Task: estimate the MS-B86bl result for ZnCu2Cl4 in P-42m.
Answer: m_e* 0.38 mₑ